1. TiReSeTe3 (P3m1): HSE06 hybrid DFT density of states N(E) averaged over approximately EF ± 0.2 eV 0.315 states/eV per atom, spin polarization near the Fermi level 10.43 %
2. Ta2W3C5 (Amm2): DFT (PBEsol) compression modulus 365 GPa